| Compound | Case | Functional | Remark | Morse estimate of the anharmonic vibrational wave number [1/cm] |
|---|---|---|---|---|
| β-Si3N4(0001) with NH2 and NH coverages of 6.0 and 6.0 nm⁻² | band of the antisymmetric N-H stretch of weakly hydrogen-bonded NH2 bonded to Si (one mode per cell) at the reacting site after the step N-H* + SiMe3Cl → N-SiMe3* + HCl, in-plane cell area of 1.5 nm² | r2SCAN+rVV10 | such values missed their lab check in r2SCAN+rVV10; the product may have lower forms; rough for a hydrogen-bonded group | 3460 |